DFT results

LAK on r²SCAN geometries run on amorphous Ga2O3, Ga atom (bonded to 5 O at 1.81 to 2.02 Å), defect-free, quenched sample 8 (remark: such values missed their lab check; a learned potential made the glass) finished: quadrupole coupling C_Q of ⁷¹Ga = -26.6 MHz
r²SCAN with semicore states run on amorphous In-Ga-Zn oxide (In:Ga:Zn = 1:4:1), Ga atom (bonded to 4 O at 1.80 to 1.87 Å) (the higher in coupling of 2 such), defect-free, quenched sample 6 (remark: such values missed their lab check; a learned potential made the glass) finished: quadrupole coupling C_Q of ⁷¹Ga = 19.5 MHz
LAK on r²SCAN geometries run on amorphous GaZnO_x (Ga/Zn = 2/1), Ga atom (bonded to 5 O; to 4 O without the defect; 3.95 Å from the defect) at an O vacancy (charge +2; the missing O was bonded to 2 Ga and 2 Zn; nearest metals Ga at 2.1 Å, Ga at 2.3 Å, Zn at 2.4 Å, Zn at 2.7 Å and Ga at 3.6 Å) (remark: such values missed their lab check; a learned potential made the glass; the sign means little, as η is near 1) finished: quadrupole coupling C_Q of ⁷¹Ga = 14.0 MHz
r²SCAN with semicore states run on amorphous InGaO_x (In/Ga = 1/5), Ga atom (bonded to 4 O at 1.80 to 1.88 Å) (the higher in coupling of 2 such), quenched sample no. 7, free of defects (remark: such values missed their lab check; a learned potential made the glass) finished: quadrupole coupling C_Q of ⁷¹Ga = -20.4 MHz
HSE06 on r²SCAN geometries run on amorphous GaZnO_x (Ga/Zn = 5/1), Ga atom (with a share of the trapped electrons; neighbours O at 1.89, 1.90 and 1.93 Å; nearest metal Ga at 2.63 Å; 1.65 Å from the defect) at an O vacancy (charge 0; the missing O was bonded to 3 Ga; nearest metals Ga at 1.6 Å, Ga at 1.7 Å, Ga at 2.3 Å, Ga at 3.2 Å and Ga at 3.3 Å) (remark: such values missed their lab check; a learned potential made the glass; includes a lasting rearrangement of the glass) finished: quadrupole coupling C_Q of ⁷¹Ga = -19.7 MHz, field-gradient asymmetry η = 0.42
r2SCAN run on amorphous In-Ga-Zn-O (In:Ga:Zn = 1:3:2), Ga atom (bonded to 5 O; to 4 O without the defect; 2.64 Å from the defect) at an O vacancy (charge 0; the missing O was bonded to 3 Ga; nearest metals Ga at 1.6 Å, Ga at 2.5 Å, Zn at 2.6 Å, Ga at 2.6 Å and Ga at 3.3 Å) (remark: such values missed their lab check; a learned potential made the glass) finished: quadrupole coupling C_Q of ⁷¹Ga = -16.1 MHz, field-gradient asymmetry η = 0.58
r2SCAN run on amorphous In-Ga-Zn-O (In:Ga:Zn = 2:3:1), Ga atom (bonded to 4 O; 3.57 Å from the defect) at interstitial H (charge -1; as H on metal; nearest metals Zn at 1.7 Å, Zn at 2.0 Å, In at 2.4 Å, In at 2.8 Å and Ga at 3.6 Å) (remark: such values missed their lab check; a learned potential made the glass; usually not the lowest form at this charge; includes a lasting rearrangement of the glass; the sign means little, as η is near 1) finished: quadrupole coupling C_Q of ⁷¹Ga = -12.8 MHz, field-gradient asymmetry η = 0.91